Simulation summary

| Crystal | Symmetry | Functional | Conduction-band effective mass at 7° from [101] [m_0] | Electron effective mass along the b axis [m_0] | Conduction-band effective mass at 2° from [101̄] [m_0] |
|---|---|---|---|---|---|
| monoclinic FeBrO₂ | P2/c, #13 | r²SCAN+U | 1.0 | 4.5 | 7.4 |